r²SCAN gives Cs₂Co₃S₄ (Ibam) a formation energy of -0.85 eV/atom. r²SCAN gives Lu₂Ni₂Zn (Immm) a formation energy of -0.48 eV/atom. r²SCAN+rVV10 gives Sc₇Ge₂Te₂ (Imm2) a formation energy of -0.93 eV/atom. HSEsol predicts that FeBe8Ge3Si4P16 (I-4) has a formation energy of -0.34 eV/atom. r²SCAN+rVV10 gives LiPrP (P4/nmm) a formation energy of -1.17 eV/atom. r²SCAN+U+rVV10 gives Mn3In2Cl8 (C2/m) a formation energy of -1.40 eV/atom. r²SCAN gives BeHgGe₂As₄ (I-4) a formation energy of -0.09 eV/atom. r²SCAN predicts that Ca₃Al₂Si₂ (Immm) has a formation energy of -0.50 eV/atom. r²SCAN gives GdPd₃As₂ (C2/m) a formation energy of -0.84 eV/atom. B3LYP predicts that PbCd₁₁(CN₂)₁₂ (C2/m) has a formation energy of 0.10 eV/atom. r²SCAN+rVV10 gives Sc₂NiSi (P2₁/m) a formation energy of -0.71 eV/atom. r²SCAN gives BaAu₃Ga₂ (Cmcm) a formation energy of -0.59 eV/atom.